K4Na2PAs [P-6m2] by PET-OMat-S (machine-learned potential) (remark: without LO-TO splitting) => ω_max(Γ) 163 cm-1